Simulation summary

r2SCAN meta-GGA gives 99Ru Mössbauer spectroscopy of BiRu2Y5 (#140) a Ru isomer shift relative to Ru metal of 0.19 mm/s, a Ru Mössbauer quadrupole coupling constant e²qQ of -0.49 mm/s, a Vzz(Ru) of -6.30 ×10²¹ V/m² and an asymmetry parameter η of the Ru EFG tensor of 0.49.
r2SCAN meta-GGA gives NiSc2Ge2 (#12) a plasma frequency ωp of 2.74 eV, a √⟨v_F²⟩ of 3.17 ×10⁵ m/s, a ρλ of 22.8 ×10⁻¹⁶ Ω m², an ωp,min of 2.43 eV, a largest intraband plasma frequency of 2.95 eV and a ρλ product along the best axis of 19.1 ×10⁻¹⁶ Ω m².
r2SCAN meta-GGA gives Ag4MgCa (#216) an atomic volume of 20.6 Å^3/atom.
r2SCAN meta-GGA gives Ga10AuLa2 (#139) a CIELAB lightness of 83, an a* (CIELAB colour) of 1, a b* value of -2 and a chroma in the CIE L*a*b* colour space of 2.
r2SCAN+rVV10 predicts that RbTl2CdCl5 (Immm) has an energy offset between the first and second valence bands of 0.61 eV.
HSE06 hybrid DFT predicts that Be2LiNa3H8 (#164) has a computed bandgap of 5.82 eV.
r2SCAN meta-GGA predicts that Sn4Mg7Ba3 (#12) has an avg. Bader vol. (Ba) of 29.5 Å³, an avg. Bader vol. (Mg) of 14.3 Å³ and an avg. Bader vol. (Sn) of 55.5 Å³.
r2SCAN meta-GGA predicts that WAlGe (I4mm) has a N(EF) with SOC of 0.42 per eV per atom.
r2SCAN meta-GGA predicts that Rh2VHf3 (#123) has a magnetic moment per atom of 0.00 μB/atom.
r2SCAN+U+rVV10 gives CrRbGe2Cl8 (#147) a valence-band effective DOS at 300 K of 1.8e+20 cm^-3, a VB1–VB2 splitting in the spin channel of the VBM of 0.17 eV and an energy distance to the opposite-spin VBM of 0.14 eV.
r2SCAN meta-GGA gives Hf6Ru7Ga16 (Fm-3m) a Ru–Ga nearest-neighbor distance of 2.51 Å and a Hf–Ga nearest-neighbor distance of 2.78 Å.
r2SCAN+rVV10 gives BeHBr (Cmc21) a hull distance of 0.0 meV per atom, a crystal binding energy relative to isolated atoms of 3.20 eV atom⁻¹ and a ρ of 3.05 g/cc.